With DFT (LDA), we obtain for Mn3Nb2Hf (P4/mmm) a magnetic moment of 0.00 μB/atom. With DFT-PBEsol, we obtain for Cu4As (I4/m) (-1.2% uniaxial deformation along [110]) (remark: without LO-TO splitting) a highest zone-center phonon of 213 cm-1.